{"compound": "monoclinic AuScCaTe3", "space_group": "P2_1/m", "system": "(1 1 0) surface, 10.9 Å thin film", "method": "PBEsol", "surface formation energy [J/m²]": 0.51}
{"compound": "trigonal Nb5Ta4", "space_group": "P-3m1", "system": "(10-10) surface, 16.1 Å thin film", "method": "r2SCAN", "WF [eV]": 3.83}
{"compound": "rhombohedral Sr2SbBr", "space_group": "R-3m", "system": "(11-20) surface, 9.5 Å thin film", "method": "HSE12", "remark": "doubtful: it includes the strain energy of another functional's geometry", "surface formation energy [J/m²]": 0.55}
{"compound": "monoclinic Cd2Hg6Se3STe4", "space_group": "Pm", "method": "HSE03", "calculated bandgap energy [eV]": 0.00}
{"compound": "cubic Ag3Pt", "space_group": "Pm-3m", "system": "Fe dopant on an Ag site, x_Fe = 4.17%", "method": "r2SCAN", "mean density of states in a window of roughly ±0.4 eV centred on EF [states/eV per atom]": 0.300, "spin polarization near the Fermi level [%]": -14.50, "total magnetic moment per cell [μ_B]": 3.906, "largest local spin magnetic moment μ_spin [μ_B]": 3.480}
{"compound": "orthorhombic InCu3Au", "space_group": "Imma", "system": "(0 0 1) surface, 12.7 Å thin film", "method": "r²SCAN+SOC", "WF [eV]": 4.27}
{"compound": "orthorhombic B8N3P4As", "space_group": "Pmm2", "system": "neutral antisite B on the As sublattice, cell size N_atoms = 64", "method": "GFN1-xTB (tight binding)", "remark": "doubtful", "calculated maximum gap around the Fermi energy [eV]": 2.105}
{"compound": "rhombohedral AgPd3Ca2", "space_group": "R-3m", "method": "optPBE-vdW", "mean density of states in a window of roughly ±0.4 eV centred on EF [states/eV per atom]": 0.417, "G_VRH [GPa]": 34.06, "modulus of elasticity (Hill average) [GPa]": 90.05, "stiffness matrix element C11 [GPa]": 135.5, "stiffness matrix element C12 [GPa]": 58.56, "stiffness matrix element C13 [GPa]": 55.54}
{"compound": "tetragonal PtCs2F4Cl2", "space_group": "I4/mmm", "system": "Ba dopant on a Cs site, 1 in every 8 substituted", "method": "WC", "remark": "doubtful: it includes the strain energy of another functional's geometry", "substitution energy E_sub [eV]": -1.88}
{"compound": "trigonal Al4CuAg", "space_group": "P3m1", "system": "(11-20) surface, 8.5 Å thin film", "method": "PBEsol", "WF [eV]": 4.08}
{"compound": "monoclinic MnCa2SbO6", "space_group": "C2/m", "system": "neutral antisite Ca on the Sb sublattice, 40-atom supercell, elemental reference states", "method": "AM05", "remark": "not the ground state; doubtful: it includes the strain energy of another functional's geometry", "formation energy E_f [eV]": -3.50}
{"compound": "tetragonal Ti2MgO4", "space_group": "I4_1/amd", "system": "Cu dopant on a Mg site, 1 in every 4 substituted", "method": "SCAN+rVV10", "remark": "doubtful: the cells may differ in a second way, such as a distortion that only some of them made, so their differences needn't come from the stated change", "mean density of states in a window of roughly ±0.4 eV centred on EF [states/eV per atom]": 0.410}
{"compound": "Mo3VSe7Te", "space_group": "P3m1", "system": "S substituting for Se (site 4 of 7), 1 in 21", "method": "PBEsol+DMFT", "max. long-lived d moment (PM state) [μ_B]": 0.589, "largest unscreened (instantaneous) d-shell local moment [μ_B]": 1.876}
{"compound": "Y2ScIn2", "space_group": "P4/mbm", "system": "(100) surface, 15.6 Å film", "method": "LDA", "remark": "doubtful: it includes the strain energy of another functional's geometry", "surface formation energy [J/m²]": 1.48}
{"compound": "LaYAl2", "space_group": "Fm-3m", "system": "neutral Y vacancy, 32-atom cell", "method": "HSE06", "mean density of states in a window of roughly ±0.4 eV centred on EF [states/eV per atom]": 0.361}
{"compound": "tetragonal Co3RhLa2As4", "space_group": "P-4m2", "system": "Sc dopant on a La site, x_Sc = 12.5%", "method": "r2SCAN", "remark": "doubtful", "total magnetic moment per cell [μ_B]": 5.021}